PBEsol predicts that Ge1 Mg1 N1 Sr2 (space group P2_1/m, no. 11) has a lowest optical phonon at the zone centre (negative if imaginary) of 46.04 cm⁻¹.

PBEsol gives Al1 Ni4 W1 (space group F-43m, no. 216) a lowest optical phonon at the zone centre (negative if imaginary) of -92.06 cm⁻¹.

SevenNet-0 (machine-learned potential) predicts that Cd1 Li2 Si1 Te4 (space group P1, no. 1) has a lowest optical phonon at the zone centre (negative if imaginary) of 28.96 cm⁻¹.

PBEsol predicts that Ge1 Te3 (space group P4/mmm, no. 123) has a lowest optical phonon at the zone centre (negative if imaginary) of -82.33 cm⁻¹.

PBEsol gives Sc2InSe (space group R-3m) a lowest optical phonon at the zone centre (negative if imaginary) of 99.61 cm⁻¹.

PET-OMat-S (machine-learned potential) gives Mo1 Si2 Ta2 (space group P4/mbm, no. 127) a lowest optical phonon at the zone centre (negative if imaginary) of 90.71 cm⁻¹.

MACE-MPA-0 (machine-learned potential) predicts that Ge2 Mo1 Zr2 (space group P4/mbm, no. 127) has a lowest optical phonon at the zone centre (negative if imaginary) of 36.67 cm⁻¹.

PBEsol gives Ca3ZnO (space group Pm-3m) a lowest optical phonon at the zone centre (negative if imaginary) of 102.5 cm⁻¹.

PBEsol gives Au2 Pb1 (space group Fd-3m, no. 227) (-1.5% biaxial strain in the (001) plane) a lowest optical phonon at the zone centre (negative if imaginary) of -28.96 cm⁻¹.

HSE06 gives Fe1 Ir4 Mg3 (space group P4/mmm, no. 123) a lowest optical phonon at the zone centre (negative if imaginary) of 73.83 cm⁻¹.

CHGNet 0.3.0 (machine-learned potential) predicts that Cu1 O6 Pb2 W1 (space group C2/m, no. 12) has a lowest optical phonon at the zone centre (negative if imaginary) of -76.26 cm⁻¹.

PBEsol gives ordered HgS0.25Te0.75 (space group P3m1, no. 156) a lowest optical phonon at the zone centre (negative if imaginary) of 15.75 cm⁻¹.

vdW-DF-C09 predicts that As2 Au1 In3 S2 (space group P-4m2, no. 115) has a lowest optical phonon at the zone centre (negative if imaginary) of -28.00 cm⁻¹.

PBEsol predicts that alpha-NbO2 (+1.2% shear strain between [001] and [110]) has a lowest optical phonon at the zone centre (negative if imaginary) of 65.28 cm⁻¹.

MACE-MPA-0 (machine-learned potential) predicts that Sc4IrCoPt2 (space group R-3m) has a lowest optical phonon at the zone centre (negative if imaginary) of 67.23 cm⁻¹.

PBEsol gives Ca8 Pd1 (space group Fm-3m, no. 225) a lowest optical phonon at the zone centre (negative if imaginary) of 65.25 cm⁻¹.

PBEsol gives Hf1 Lu2 O6 Sr1 (space group R-3, no. 148) a lowest optical phonon at the zone centre (negative if imaginary) of 93.26 cm⁻¹.

MACE-MPA-0 (machine-learned potential) gives C2 N5 Nb4 Ta3 (space group R3m, no. 160) a lowest optical phonon at the zone centre (negative if imaginary) of -49.07 cm⁻¹.

PBEsol predicts that N1 Zr4 (space group Pm-3m, no. 221) has a lowest optical phonon at the zone centre (negative if imaginary) of 166.1 cm⁻¹.

HSE06 gives Au1 Bi1 In1 Ni3 (space group P-6m2, no. 187) a lowest optical phonon at the zone centre (negative if imaginary) of -51.47 cm⁻¹.

rVV10 predicts that C28H16N2 (space group C2/c, no. 15) (at 3 GPa) has a lowest optical phonon at the zone centre (negative if imaginary) of 13.70 cm⁻¹.

SevenNet-l3i5 (machine-learned potential) predicts that NaBe4P3 (space group R-3m) has a lowest optical phonon at the zone centre (negative if imaginary) of 108.3 cm⁻¹.

r2SCAN+D3(BJ) gives H8 Si1 (space group I-4m2, no. 119) (at 2 GPa) a lowest optical phonon at the zone centre (negative if imaginary) of 61.19 cm⁻¹.

PET-MAD-S 1.6 (machine-learned potential) gives Al1 Ti5 Zn2 (space group I4/mmm, no. 139) a lowest optical phonon at the zone centre (negative if imaginary) of 140.1 cm⁻¹.

SevenNet-l3i5 (machine-learned potential) gives ordered Mg0.5Zn0.5S (space group P-4m2, no. 115) a lowest optical phonon at the zone centre (negative if imaginary) of 102.1 cm⁻¹.

PET-OMat-S (machine-learned potential) predicts that Br2 Ge1 I2 Rb2 (space group I4/mmm, no. 139) has a lowest optical phonon at the zone centre (negative if imaginary) of -80.21 cm⁻¹.

MACE-MPA-0 (machine-learned potential) predicts that C2 N2 Nb3 Ru1 (space group P3m1, no. 156) has a lowest optical phonon at the zone centre (negative if imaginary) of -44.61 cm⁻¹.

LDA gives Au2 Ca2 F2 S1 Te1 (space group P4mm, no. 99) a lowest optical phonon at the zone centre (negative if imaginary) of -65.70 cm⁻¹.

PET-OMAD-S (machine-learned potential) gives Au1 Cl3 Mg1 (space group R-3, no. 148) a lowest optical phonon at the zone centre (negative if imaginary) of 21.28 cm⁻¹.

PBEsol predicts that Fe1 O6 Pb1 Sr2 (space group I4/m, no. 87) (remark: not the ground state) has a lowest optical phonon at the zone centre (negative if imaginary) of -46.65 cm⁻¹.

MACE-MPA-0 (machine-learned potential) gives Cu1 K5 O2 Te1 (space group P4/mmm, no. 123) a lowest optical phonon at the zone centre (negative if imaginary) of 62.61 cm⁻¹.

PBEsol predicts that Cd1 Li4 N2 (space group C2/m, no. 12) (remark: doubtful: it relaxed to a cell whose proportions differ from the given one's by over 8%) has a lowest optical phonon at the zone centre (negative if imaginary) of 155.2 cm⁻¹, a mean electronic relative permittivity of 6.847, an onset of strong absorption (10 per μm) of 1.960 eV, a reflectance at 589 nm of 32.39 %, a refractive index at 589 nm of 3.485 and an extinction coefficient at 589 nm of 0.710.